First-principles data

bare Ru(0001), reaction SiH3(NiPr2) → SiH2(NiPr2)* + H* (SiH3(NiPr2) = (diisopropylamino)silane) at a full inhibitor layer of (dimethylamino)trimethylsilane (bound by SiMe3(NMe2) → SiC5H14N* + ½ H2; 1.9 per nm²), 1.57 nm² cell / r2SCAN+rVV10 (remark: other bonds change too; the inhibitors move aside, over an unknown barrier) / Bader net atomic charge of the reacting Ru at the saddle point -0.09 e / Bader net atomic charge of the reacting Si at the saddle point 1.66 e / Bader net atomic charge of the reacting H at the saddle point -0.20 e